Simulation summary

HSE06 run on La6NiSn2 (Fm-3m, cubic) (remark: doubtful: it includes the strain energy of another functional's geometry) finished: heat of formation = -0.49 eV per atom
optPBE-vdW run on La2Rh2Zn, (001) thin film, ~12 Å thick, indexed on the ordered crystal's axes finished: workfunction = 3.73 eV
r²SCAN run on CrTa2 (I4/mmm, tetragonal), (001) surface plane, film thickness 9.7 Å finished: γ_surf = 2.65 J/m^2
r²SCAN run on Ca4NPd2 (I4/mmm, tetragonal), (100) surface plane, film thickness 7.0 Å finished: workfunction = 2.76 eV
PET-OMat-S (machine-learned potential) run on AlB6N7 (C2), In substituting for B (site 3 of 3), 1 in 24 (remark: doubtful: the cell isn't fully relaxed) finished: substitution energy = 7.11 eV
PBEsol run on Co2FeNi2 (R3m, rhombohedral) (remark: without LO-TO splitting) finished: highest-frequency Γ mode without LO–TO splitting = 291 1/cm
r2SCAN+D3(BJ) run on AgRh2Si (P4/mmm, tetragonal) finished: DOS within ~0.4 eV of EF = 0.440 states/eV per atom
HSE06 run on O2Ti(B), Se incorporated on the O sublattice (Se_O) (site 2 of 4), 1-in-24 replacement finished: lattice parameter a = 12.14 Å, b = 3.720 Å, lattice constant c = 6.711 Å, ⟨dNN⟩ (dopant site, 2-fold coordination) = 2.324 Å, change in average atomic volume = 2.805 %
r²SCAN run on SrV4O10 (P-1), Ni substituting for V (site 3 of 4), 1 in 8 finished: lattice parameter a = 6.107 Å, b = 7.303 Å, lattice constant c = 9.005 Å, ⟨dNN⟩ (dopant site, 5-fold coordination) = 1.946 Å, change in average atomic volume = 0.124 %
HISS run on NaZnSO4F (C2/c), neutral Na vacancy, 32-atom cell finished: calculated width of the largest electronic gap close to EF = 7.503 eV, calculated energy separation between the highest filled and lowest empty states = 0.031 eV, total spin moment per cell = 1 Bohr magnetons, maximum site-projected spin moment = 0.150 Bohr magnetons
r²SCAN run on Si2TaZr2 (P4/mbm, tetragonal), (100) surface plane, film thickness 10.2 Å finished: mean nearest-neighbour (NN) spacing = 2.594 Å, film thickness (nucleus to nucleus) = 9.016 Å, smallest interatomic separation = 2.438 Å
r2SCAN+D3(BJ)-ATM run on CdZn2Te3 (Cc), Hg substituting for Cd, 1 in 6 (remark: doubtful: it includes the strain energy of another functional's geometry) finished: substitution energy = 0.71 eV
PBEsol run on Rh3Ti5 (P63/mcm, hexagonal), Mo incorporated on the Ti sublattice (Mo_Ti) (8-fold site), 1-in-20 replacement finished: substitution energy = 0.74 eV
HSE06 run on SSb2W (C2/m, monoclinic), (010) surface plane, film thickness 4.8 Å finished: electron affinity χ = 3.59 eV
r2SCAN+D3(BJ) run on CN2Zn (I-42d, tetragonal), (110) surface plane, film thickness 15.5 Å finished: electron affinity χ = 2.86 eV
LDA run on Al7Cu (P1, triclinic), neutral missing Al atom (v_Al) (next to 11 Al and 1 Cu), supercell of 32 atoms finished: DOS within ~0.4 eV of EF = 0.349 states/eV per atom
PBEsol run on LiNaS4Ta2 (P-3m1, trigonal), (11-20) surface plane, film thickness 8.3 Å (remark: doubtful: the gap is so narrow that the bands may be crossed or inverted) finished: calculated Eg (direct) = 0.146 eV
HSEsol run on Sb3Te4Y8 (C2/m, monoclinic), P incorporated on the Te sublattice (P_Te) (site 3 of 3), 1-in-8 replacement finished: DOS within ~0.4 eV of EF = 0.353 states/eV per atom
PBEsol run on BrClI4Rb2W (I4mm, tetragonal) finished: V/N = 35.6 Å³ per atom
HSE06 run on CdCu2GeS3Se (Cm, monoclinic), (010) surface plane, film thickness 7.8 Å finished: calculated Eg (direct) = 2.361 eV
r2SCAN+rVV10 run on CsRb3S8Sc4 (R3m, rhombohedral) finished: V/N = 24.5 Å³ per atom
r²SCAN run on BCr2 (I4/mcm, tetragonal), Co incorporated on the Cr sublattice (Co_Cr), 1-in-16 replacement finished: DOS within ~0.4 eV of EF = 0.721 states/eV per atom
HSE06 run on Pt5Ag (P4/mmm) finished: calculated VBM–CBM gap = 0.00 eV
HSE06 run on Co2Ir3NiW2 (Pm, monoclinic) (remark: doubtful: the cells may be in different spin or electronic states, so their differences needn't come from the stated change) finished: V/N = 12.9 Å³ per atom
vdW-DF2 run on Sr6PtBi2 (P-62m), K substituting for Sr (11-fold site), 1 in 18 finished: DOS within ~0.4 eV of EF = 0.586 states/eV per atom
r2SCAN+SOC run on Zn2Si2PAs3 (C2), Te substituting for P, 1 in 4 finished: substitution energy = 1.82 eV
HSE06 run on Ag6Au3Ni2Rh (Cmmm, orthorhombic) finished: V/N = 16.1 Å³ per atom
OFR2 run on Ta2NbWSi8 (P2/m), Hf substituting for Ta (site 2 of 2), 1 in 8 (remark: doubtful: it includes the strain energy of another functional's geometry) finished: substitution energy = 0.40 eV
r²SCAN run on AgS2SeY4 (P2/m, monoclinic), neutral Se-on-S antisite (Se_S) (site 1 of 2), supercell of 32 atoms finished: DOS within ~0.4 eV of EF = 0.511 states/eV per atom
PBEsol run on CaPd12 (P6/mmm, hexagonal), Ni incorporated on the Pd sublattice (Ni_Pd) (10-fold site), 1-in-36 replacement (remark: doubtful) finished: total spin moment per cell = 1.422 Bohr magnetons
mBEEF run on Ga8Mg2Pd (P4/mmm, tetragonal), neutral Ga self-interstitial (Ga_i), supercell of 33 atoms finished: DOS within ~0.4 eV of EF = 0.344 states/eV per atom
PBEsol run on cubic perovskite O3SiSr, Cr incorporated on the Si sublattice (Cr_Si), 1-in-8 replacement finished: total spin moment per cell = 2 Bohr magnetons, maximum site-projected spin moment = 1.703 Bohr magnetons